formula, symmetry, case, method, remark, result
amorphous InGaZnO4 capped with amorphous Al2O3, -, O atom (bonded to 3 Al at 1.81 to 1.98 Å; 4.8 Å from the defect's centre; 1.0 Å into the amorphous Al2O3 from the interface) at an O vacancy (charge 0; 2.0 Å into the amorphous Al2O3 from the interface) in a stack, r2SCAN ΔSCF on HSE06 geometries, atoms' shifts narrowly missed their lab check; one small model of the interface; includes a wider rearrangement of the stack, core-level O 1s binding-energy shift (relative to the same atom without the defect) 1.15 eV
amorphous indium gallium zinc oxide with an atomic ratio of In:Ga:Zn = 1:1:4, -, "O atom (of a hydroxyl; neighbours Ga at 1.91 Å (which has 4 O), Zn at 2.06 Å (3 O), Zn at 2.46 Å (5 O); H at 0.983 Å; 0.98 Å from the defect) at interstitial H (charge -1; as a hydroxyl; nearest metals Ga at 2.4 Å, Zn at 2.5 Å, Zn at 2.6 Å, Ga at 2.8 Å and Ga at 3.0 Å)", LAK ΔSCF on r2SCAN geometries, "a learned potential made the glass; it may ionize in a larger cell; metals trap two of the electrons, and in HSE06 such forms are almost never as stable as charge +1; without the cell's charged background, about 0.2 eV higher per unit of positive charge", core-level O 1s binding-energy shift (relative to its element's mean in the defect-free film) 1.23 eV
adsorbate-free Ru (0001) facet, -, "O atom (bonded to 3 Ru of the surface) of reacted N2O (split into N2 (on Ru) and O (on Ru)), adsorbed at an areal density of 0.99/nm²", PBEsol ΔSCF on r2SCAN+rVV10 geometries, not checked against measurements; other products may be lower, "core-level O 1s binding-energy shift (relative to O bonded to N in gaseous N2O, after adding the adsorbate-free surface's work function) -5.99 eV"
hydroxylated hexagonal La2O3(0001) (10.0 OH/nm²), -, "O atom (in CH3O3S; bonded to S, and to 2 La of the surface; accepting an H bond from O) of the adsorbed product of the step OH* + MeSO3H → O3SMe* + H2O, adsorbed at an areal density of 0.83/nm²", HSE06 ΔSCF on r2SCAN+rVV10 geometries, "not checked against measurements; one of several forms of this termination; the surface is metastable, as it has a lower form; the product may have lower forms; a little less sure, as it converged slowly", core-level O 1s binding-energy shift (relative to O bonded to S in gaseous MeSO3H) -2.27 eV
c-In2O3, -, "Va_In–Sn_In complex, charge -2, on the In site with 6 O at 2.18 Å and the In site with 6 O at 2.13 to 2.23 Å, atom: O with 1 Sn at 2.01 Å and 2 In at 2.08 to 2.19 Å, 2.0 Å from the defect", r2SCAN ΔSCF, such values missed their lab check, core-level O 1s binding-energy shift (relative to the perfect crystal) -0.96 eV; initial-state part of the O 1s shift (relative to the perfect crystal) -1.13 eV; final-state (screening) part of the O 1s shift (relative to the perfect crystal) 0.17 eV
"InGaZnO4 (amorphous, quench rate = 270 K/ps)", -, "O atom (neighbours Ga at 1.88 Å (which has 5 O), Ga at 1.92 Å (5 O), In at 2.29 Å (6 O); 2.6 Å from the defect) at interstitial H (charge -1; as H on metal; nearest metals Ga at 1.6 Å, Zn at 2.5 Å, Zn at 2.8 Å, Ga at 3.1 Å and Ga at 3.2 Å)", HSE06 ΔSCF on r2SCAN geometries, "not checked against measurements; a learned potential made the glass; usually not the lowest form at this charge; without the cell's charged background, about 0.2 eV higher per unit of positive charge", core-level O 1s binding-energy shift (relative to its element's mean in the defect-free film) 0.02 eV
amorphous Ga-Zn mixed oxide with a molar Ga-to-Zn ratio of 1:5, -, O atom (of those within 4 Å) whose 1s level changes most at an O vacancy holding one H (charge -1; with two electrons trapped on metals), r2SCAN ΔSCF, "not checked against measurements; a learned potential made the glass; without the cell's charged background, about 0.2 eV higher per unit of positive charge; some sites may ionize in a larger cell; most sites are probably less stable than at charge +1", "core-level O 1s binding-energy shift (relative to its element's mean in the defect-free film, mean over 6 sites) -0.48 eV; core-level O 1s binding-energy shift (relative to its element's mean in the defect-free film, lowest of 6 sites) -1.14 eV; core-level O 1s binding-energy shift (relative to its element's mean in the defect-free film, highest of 6 sites) 0.03 eV"
"silanol-terminated SiO2 (α-cristobalite, (101) face) with 4.9 single ≡Si–OH sites per nm²", -, "O atom (in Cl3HHfLaO2; bonded to Hf and La) of the adsorbed product of the step La-O-H* + HfCl4 → La-O-HfCl3* + HCl (earlier: LaCp3 binds at O-H and loses Cp as CpH, then H2O replaces the grafted group's Cp with OH, releasing CpH (twice)), adsorbed at an areal density of 0.61/nm²", r2SCAN ΔSCF on r2SCAN+rVV10 geometries, not checked against measurements; the product may have lower forms, core-level O 1s binding-energy shift (relative to O bonded to 2 H in gaseous H2O) -4.48 eV; initial-state part of the O 1s shift (relative to O bonded to 2 H in gaseous H2O) -0.65 eV; final-state (screening) part of the O 1s shift (relative to O bonded to 2 H in gaseous H2O) -3.83 eV
amorphous indium gallium zinc oxide with an atomic ratio of In:Ga:Zn = 4:2:3, -, "O atom (neighbours Ga at 1.84 Å (which has 4 O), Zn at 1.91 Å (4 O), In at 2.16 Å (5 O); 3.35 Å from the defect) at interstitial H (charge -1; as H on metal; nearest metals In at 1.8 Å, Zn at 2.3 Å, In at 2.8 Å, Zn at 3.0 Å and Zn at 3.1 Å)", HSE06 ΔSCF on r2SCAN geometries, "not checked against measurements; a learned potential made the glass; usually not the lowest form at this charge; without the cell's charged background, about 0.2 eV higher per unit of positive charge", core-level O 1s binding-energy shift (relative to its element's mean in the defect-free film) 0.60 eV
monoclinic HfO2, "P2_1/c, no. 14", "Cu_i center, charge +1, atom: O with 1 Cu at 1.91 Å and 3 Hf at 2.11 to 2.20 Å, 1.9 Å from the defect", PBEsol ΔSCF on r2SCAN geometries, such values missed their lab check, core-level O 1s binding-energy shift (relative to the same site in the perfect crystal) 0.84 eV; core-level O 1s binding-energy shift (relative to the mean over O's sites in the perfect crystal) 0.60 eV
amorphous Ga2O3 (a-Ga2O3), -, "O atom (neighbours Ga at 1.82 Å (which has 4 O), Ga at 1.84 Å (4 O), Ga at 2.04 Å (4 O); 2.53 Å from the defect) at an O vacancy holding two H (charge 0; as two H on metals; the missing O was bonded to 3 Ga; nearest metals Ga at 1.8 Å, Ga at 1.8 Å, Ga at 2.5 Å, Ga at 3.1 Å and Ga at 3.5 Å)", HSE06 ΔSCF on r2SCAN geometries, not checked against measurements; a learned potential made the glass, core-level O 1s binding-energy shift (relative to its element's mean in the defect-free film) -0.60 eV
(001)Si/SiO2 structure (model no. 4), -, O atom (bonded to 2 Si at 1.61 Å with an angle of 142°; 2.5 Å into the amorphous SiO2 from the interface) in a stack, HSE06 ΔSCF, atoms' shifts narrowly missed their lab check; one small model of the interface, core-level O 1s binding-energy shift (relative to the mean line inside the amorphous SiO2) -0.21 eV
amorphous indium gallium zinc oxide with an atomic ratio of In:Ga:Zn = 1:2:1, -, "O atom (neighbours Ga at 1.82 Å (which has 4 O), In at 2.09 Å (6 O), In at 2.18 Å (5 O); 2.33 Å from the defect) at interstitial H (charge -1; as H on metal; nearest metals Zn at 1.6 Å, In at 1.9 Å, Ga at 2.8 Å, In at 2.9 Å and In at 2.9 Å)", LAK ΔSCF on r2SCAN geometries, "not checked against measurements; a learned potential made the glass; usually not the lowest form at this charge; without the cell's charged background, about 0.2 eV higher per unit of positive charge", core-level O 1s binding-energy shift (relative to its element's mean in the defect-free film) -0.58 eV
amorphous In-Ga-Zn oxide (In:Ga:Zn = 5:1:3), -, "O atom (neighbours Ga at 1.86 Å (which has 4 O), In at 2.08 Å (5 O), In at 2.15 Å (6 O); 2.49 Å from the defect) at interstitial H (charge -1; as H on metal; nearest metals In at 1.8 Å, Ga at 2.0 Å, Ga at 2.6 Å, Zn at 2.8 Å and In at 3.4 Å)", HSE06 ΔSCF on r2SCAN geometries, "not checked against measurements; a learned potential made the glass; usually not the lowest form at this charge; without the cell's charged background, about 0.2 eV higher per unit of positive charge", core-level O 1s binding-energy shift (relative to its element's mean in the defect-free film) -0.40 eV
amorphous Ga-Zn mixed oxide with a molar Ga-to-Zn ratio of 5:1, -, hydroxyl's O at interstitial H (charge -1; with two electrons trapped on metals), LAK ΔSCF on r2SCAN geometries, "a learned potential made the glass; without the cell's charged background, about 0.2 eV higher per unit of positive charge; some sites may ionize in a larger cell; some sites include a lasting rearrangement of the glass; most sites are probably less stable than at charge +1", "core-level O 1s binding-energy shift (relative to its element's mean in the defect-free film, mean over 8 sites) 1.08 eV; core-level O 1s binding-energy shift (relative to its element's mean in the defect-free film, lowest of 8 sites) -0.06 eV; core-level O 1s binding-energy shift (relative to its element's mean in the defect-free film, highest of 8 sites) 1.79 eV; core-level O 1s binding-energy shift (relative to its element's mean in the defect-free film, mean over the 4 sites where it's bonded to 2 Ga) 1.42 eV; core-level O 1s binding-energy shift (relative to its element's mean in the defect-free film, mean over the 3 sites where it's bonded to 1 Ga and 1 Zn) 0.39 eV"
amorphous indium gallium zinc oxide with an atomic ratio of In:Ga:Zn = 3:1:1, -, "O atom (neighbours In at 2.09 Å (which has 5 O), In at 2.12 Å (5 O), In at 2.12 Å (5 O); 2.35 Å from the defect) at an O vacancy (charge 0; the missing O was bonded to 3 In and 1 Ga; nearest metals In at 1.7 Å, Ga at 1.7 Å, In at 2.6 Å, In at 2.8 Å and In at 3.5 Å)", LAK ΔSCF on r2SCAN geometries, not checked against measurements; a learned potential made the glass, core-level O 1s binding-energy shift (relative to its element's mean in the defect-free film) -0.26 eV